## RbSn2Br5 (I4/mcm), Sn vacancy
r2SCAN+rVV10 with HSE06 band edges results
remark: further charges may be stable
(0/-) level relative to the valence band maximum: 0.87 eV
(0/-) level's depth below the conduction band minimum: 2.16 eV
(-/2-) level relative to the valence band maximum: 1.01 eV
(-/2-) level's depth below the conduction band minimum: 2.02 eV

## Ba2VN3 (Cmce), vanadium vacancy
hybrid DFT (HSE06) results
(3+/+) level relative to the valence band maximum: 0.69 eV
(3+/+) level's depth below the conduction band minimum: 1.71 eV
(+/0) level relative to the valence band maximum: 1.64 eV
(+/0) level's depth below the conduction band minimum: 0.76 eV

## hexagonal La2O3, substitutional F impurity at the O site paired with interstitial O
DFT (r2SCAN) results
remark: the host may rearrange around F_O–O_i(+1); F_O–O_i(-1) has rearranged away from the named sites
(+/-) level relative to the valence band maximum: 0.78 eV

## GeSiS3 (P21/c), S on Si's site
hybrid DFT (HSE06) results
remark: further charges may be stable
(2+/0) level relative to the valence band maximum: 0.56 eV
(2+/0) level's depth below the conduction band minimum: 2.34 eV
(0/-) level relative to the valence band maximum: 1.14 eV
(0/-) level's depth below the conduction band minimum: 1.76 eV
(-/2-) level relative to the valence band maximum: 1.45 eV
(-/2-) level's depth below the conduction band minimum: 1.45 eV

## AgCuAl2Te4 (I-42m), substitutional Co impurity at the Cu site
r2SCAN+rVV10 with HSE06 band edges results
remark: further charges may be stable
(+/0) level relative to the valence band maximum: 0.53 eV
(+/0) level's depth below the conduction band minimum: 0.96 eV

## m-ZrO2, substitutional C impurity at the O site paired with a substitutional N impurity at the O site
hybrid DFT (HSE06) results
remark: a level of C_O–N_O may be missing
(+/3-) level relative to the valence band maximum: 3.63 eV
(+/3-) level's depth below the conduction band minimum: 1.57 eV

## LiCuO (I4/mmm), interstitial O
hybrid DFT (HSE06) results
(+/0) level relative to the valence band maximum: 0.27 eV
(+/0) level's depth below the conduction band minimum: 2.03 eV
(0/-) level relative to the valence band maximum: 0.51 eV
(0/-) level's depth below the conduction band minimum: 1.79 eV
(-/2-) level relative to the valence band maximum: 2.14 eV
(-/2-) level's depth below the conduction band minimum: 0.15 eV

## α-GaN, substitutional As impurity at the N site paired with interstitial Ga
hybrid DFT (HSE06) results
(3+/+) level relative to the valence band maximum: 2.00 eV
(3+/+) level's depth below the conduction band minimum: 1.20 eV

## CaB4S7 (Pmn21), substitutional F impurity at the S site, at (0.12, 0.33, 0.47) on the 4b Wyckoff position
hybrid DFT (HSE06) results
(+/0) level relative to the valence band maximum: 2.85 eV
(+/0) level's depth below the conduction band minimum: 0.92 eV
(0/-) level relative to the valence band maximum: 2.97 eV
(0/-) level's depth below the conduction band minimum: 0.81 eV

## SrWO4 (P4/nbm), interstitial O
r2SCAN with HSE06 band edges results
remark: further charges may be stable
(2+/+) level relative to the valence band maximum: 0.41 eV
(2+/+) level's depth below the conduction band minimum: 4.93 eV
(+/0) level relative to the valence band maximum: 1.28 eV
(+/0) level's depth below the conduction band minimum: 4.06 eV
(0/2-) level relative to the valence band maximum: 2.70 eV
(0/2-) level's depth below the conduction band minimum: 2.64 eV

## LaAs2P3 (P21/m), substitutional Se impurity at the P site, Wyckoff position 2e at (0.28, 0.25, 0.93)
r2SCAN with HSE06 band edges results
remark: further charges may be stable
(+/-) level relative to the valence band maximum: 0.03 eV
(+/-) level's depth below the conduction band minimum: 0.05 eV

## Cu3Ga3SiSe8 (P-4), substitutional Sm impurity at the Cu site, Wyckoff site 1a, x = 0, y = 0, z = 0
hybrid DFT (HSE06) results
remark: further charges may be stable; 4f levels left out
(2+/0) level relative to the valence band maximum: 1.58 eV
(2+/0) level's depth below the conduction band minimum: 0.40 eV

## BaPr2Sc2O7 (P42/mnm), F on O's site, site 8j at 0.31 0.31 0.29
r2SCAN with HSE06 band edges results
remark: further charges may be stable; 4f levels left out
(+/-) level relative to the valence band maximum: 4.70 eV
(+/-) level's depth below the conduction band minimum: 0.48 eV

## BaMgBiF (P4/nmm), substitutional O impurity at the Bi site
r2SCAN+rVV10 with HSE06 band edges results
(+/0) level relative to the valence band maximum: 1.25 eV
(+/0) level's depth below the conduction band minimum: 0.24 eV

## defect zinc-blende Si3P4, substitutional B impurity at the Si site
DD-RSH-CAM results
(0/-) level relative to the valence band maximum: 0.33 eV
(0/-) level's depth below the conduction band minimum: 0.59 eV

## Zn2GeSiP4 (I-4), substitutional Sb impurity at the Ge site
hybrid DFT (HSE06) results
(+/0) level relative to the valence band maximum: 1.66 eV
(+/0) level's depth below the conduction band minimum: 0.22 eV
(0/-) level relative to the valence band maximum: 1.88 eV
(0/-) level's depth below the conduction band minimum: 0.01 eV

## Ti3O3N2 (Cmcm), substitutional Tm impurity at the Ti site, Wyckoff site 4c, atomic coordinates 0, 0.2, 0.25
hybrid DFT (HSE06) results
remark: 4f levels left out
(0/-) level relative to the valence band maximum: 0.00 eV
(0/-) level's depth below the conduction band minimum: 2.73 eV

## Cs2ZnAt4 (P21/m), At vacancy, 4f site at (0.45, 0.51, 0.71)
DD-RSH-CAM results
remark: further charges may be stable
(+/-) level relative to the valence band maximum: 3.03 eV
(+/-) level's depth below the conduction band minimum: 1.21 eV

## YAuS2 (R-3m), Au vacancy
r2SCAN+rVV10 with HSE06 band edges results
(0/-) level relative to the valence band maximum: 0.08 eV
(0/-) level's depth below the conduction band minimum: 2.67 eV

## MgNb2O6 (Pbcn), substitutional Cl impurity at the O site, Wyckoff 8d, x = 0.08, y = 0.12, z = 0.59
r2SCAN with HSE06 band edges results
remark: further charges may be stable
(+/0) level relative to the valence band maximum: 3.81 eV
(+/0) level's depth below the conduction band minimum: 1.39 eV

## BiRhS (P213), substitutional Cl impurity at the S site
DD-RSH-CAM results
remark: further charges may be stable
(+/0) level relative to the valence band maximum: 0.76 eV
(+/0) level's depth below the conduction band minimum: 0.00 eV

## SrTe3O8 (P42/m), O vacancy, Wyckoff position 8k (0.19, 0.59, 0.19)
hybrid DFT (HSE06) results
(2+/0) level relative to the valence band maximum: 1.48 eV
(2+/0) level's depth below the conduction band minimum: 2.24 eV

## SrThBr6 (Pmma), Se on Br's site, site 4i at 0.07 0 0.86
r2SCAN+rVV10 with HSE06 band edges results
(2+/+) level relative to the valence band maximum: 0.03 eV
(2+/+) level's depth below the conduction band minimum: 3.78 eV
(+/0) level relative to the valence band maximum: 1.19 eV
(+/0) level's depth below the conduction band minimum: 2.62 eV
(0/-) level relative to the valence band maximum: 1.52 eV
(0/-) level's depth below the conduction band minimum: 2.29 eV

## Y2ScN3 (P-3m1), substitutional Zr impurity at the Sc site
r2SCAN with HSE06 band edges results
remark: further charges may be stable; Its formation energy is below zero at every Fermi level, so either the crystal takes up this defect in bulk, or a competing phase that would limit it isn't listed
(+/0) level relative to the valence band maximum: 0.99 eV
(+/0) level's depth below the conduction band minimum: 0.00 eV